Calculated properties

[r²SCAN+U] Li2PuMo2O10 (P-1): quadrupole coupling size (Mo) = 1.84 MHz, highest NQR line (Mo) = 0.515 MHz